First-principles data

Calculations on Zr2GeC MAX phase with DFT-PBEsol yield a bulk modulus of 155 GPa.